Simulation summary

underdense amorphous InGaZnO₄ of density 5.53 g/cm³, Zn atom (bonded to 4 O; 3.72 Å from the defect) at interstitial H (charge -1; as H on metal; nearest metals Zn at 1.6 Å, Zn at 1.7 Å, In at 2.3 Å, Ga at 3.3 Å and Zn at 3.5 Å) by r²SCAN (remark: such values missed their lab check; a learned potential made the glass; usually not the lowest form at this charge) -> electric quadrupole interaction constant C_Q(⁶⁷Zn) 29.3 MHz, electric-field-gradient (EFG) asymmetry η 0.76